DFT results

## glassy InGaZnO4, Ga atom (bonded to 4 O; 3.55 Å from the defect) at an O vacancy holding two H (charge +2; as one H on metal and a hydroxyl; the missing O was bonded to 2 In and 1 Zn; nearest metals In at 2.0 Å, In at 2.3 Å, Zn at 2.7 Å, Ga at 3.4 Å and Ga at 3.6 Å)
r2SCAN results
remark: not checked against measurements; a learned potential made the glass; the structure isn't a minimum in HSE06; without the cell's charged background, about 0.2 eV higher per unit of positive charge; with the core hole its sign may differ
initial-state Ga 1s binding-energy shift (relative to its element's mean in the defect-free film): -0.21 eV
initial-state Ga 1s binding-energy shift (relative to the same atom without the defect): -0.15 eV